First-principles data

When Sc4InN5 (space group I4/m) (+2% biaxial strain in the (001) plane) is calculated with DFT-r2SCAN, the (001) out-of-plane strain is -1.252 %.